Simulation summary

Formula  Symmetry  Method  Remark  Magnetic moment [μB/atom]
rhombohedral ErAl3Ge3  R-3  DFT-r2SCAN  4f moments left out  0.00
W32Mo2N35  Cmmm  DFT-r2SCAN  -  0.00
orthorhombic YWN3  Pna2_1  DFT-r2SCAN  -  0.00
cubic BaSrRhTaO6  F-43m  DFT-r2SCAN  -  0.00
orthorhombic Ba2Ti3TaAs4O2  Cmmm  DFT-PBEsol  -  0.00
orthorhombic Rb2B3C22  Cmmm  DFT-r2SCAN  -  0.00
orthorhombic Y2Al25N27  Imm2  DFT-r2SCAN  -  0.00
Sr7AuTa32O88  C2  DFT-r2SCAN  the magnetic order is undecided  0.01
monoclinic KTlBa5Nb8O26  Cm  DFT-r2SCAN  -  0.00
tetragonal TlBa6Lu2Ta3O18  I4/m  DFT-r2SCAN  -  0.00
rhombohedral Ca3CuGa2P3S  R3m  r2SCANh  -  0.00
monoclinic Si9O17Te  P2_1  DFT-r2SCAN  -  0.00